DFT results

| Formula | Symmetry | Case | Theory | Remark | Result |
|---|---|---|---|---|---|
| ZrWO5 | No. 107 | - | r2SCAN | doubtful | direction-averaged hole mass mh (harmonic mean) 1.586 m₀ |
| GaAlO3 | No. 160 | -0.8% biaxial strain parallel to (11-20) | WC | - | direction-averaged hole mass mh (harmonic mean) 0.777 m₀ |
| KLaSn2O6 | No. 123 | uniaxial strain ∥ [001]: -1.5% | PBE+D3(BJ) | - | direction-averaged hole mass mh (harmonic mean) 1.849 m₀ |
| ordered Ba0.5Ca0.5TiO3 | No. 123 | +1.5% biaxial strain parallel to (001) | optB88-vdW | doubtful | direction-averaged hole mass mh (harmonic mean) 1.191 m₀ |
| SrBiO3 | No. 14 | +1.5% biaxial strain parallel to (001) | PBEsol | doubtful | direction-averaged hole mass mh (harmonic mean) 0.940 m₀ |
| BiSbI | No. 8 | - | r2SCAN+D3(BJ) | doubtful: the gap is so narrow that the bands may be inverted | direction-averaged hole mass mh (harmonic mean) 0.347 m₀ |
| KSnF3 | No. 221 | - | PBE | - | direction-averaged hole mass mh (harmonic mean) 0.237 m₀; G_VRH 13.87 GPa; Young's modulus E in the Hill approximation 37.41 GPa; C11 83.95 GPa; C12 19.72 GPa |
| AlB3N4 | Pmm2 | at 3 GPa | rev-vdW-DF2 | doubtful | direction-averaged hole mass mh (harmonic mean) 1.121 m₀ |